Computed values

According to RPBE//rev-vdW-DF2, the reaction SiCl* + H* → HCl* + Si* on Si-terminated IrSi(011) (axes b < a < c) has an E_act vs. separately adsorbed reactants of 1.53 eV.

According to RPBE//rev-vdW-DF2, the reaction IrCl(CO)3* + B* → Ir(CO)3* + BCl* on the Ir(111) surface has an E_act vs. separately adsorbed reactants of 0.55 eV.

At the optB88-vdW//rev-vdW-DF2 level, the reaction CH3C(CH)C(CH2)CH2* + O* → CH3C(C)C(CH2)CH2* + OH* on the Ru(10-15) surface (remark: the same calculation in rev-vdW-DF2 missed its lab check) shows an E_act vs. separately adsorbed reactants of 1.04 eV.

At the RPBE//rev-vdW-DF2 level, the reaction CCHCHCCCHO* + O* → CCHCHCCCO* + OH* on the Rh(211) surface shows an E_act vs. separately adsorbed reactants of 1.47 eV.

At the optB88-vdW//rev-vdW-DF2 level, the elementary step Al(CH3)3F* + TaF4* → Al(CH3)2F* + Ta(CH3)F4* on Al-terminated Al3Ta(110) (remark: the same calculation in rev-vdW-DF2 missed its lab check; the saddle is only one stage's, and another may be higher; DFT didn't follow the whole path) shows an E_act vs. separately adsorbed reactants of 0.47 eV.

According to RPBE//rev-vdW-DF2, the reaction Cu(hfac)2* + O* → Cu(CF3C(O)CC(CF3)O)(hfac)* + OH* on Cu(111) (hfac: hexafluoroacetylacetonate) has an E_act vs. separately adsorbed reactants of 1.37 eV.

According to RPBE//rev-vdW-DF2, the reaction NH3* + O* → NH2* + OH* on the Mo(321) surface (remark: a lower minimum lies just before the saddle) has an E_act vs. separately adsorbed reactants of 0.61 eV.

At the rev-vdW-DF2 level, the reaction CoH(tmeda)Cl* + H* → Co(tmeda)Cl* + H2* on Al/Co-terminated CoAl(110) (tmeda: tetramethylethylenediamine) (remark: this method missed its lab check; the program warned about an electronic state) shows an E_act vs. separately adsorbed reactants of 1.79 eV.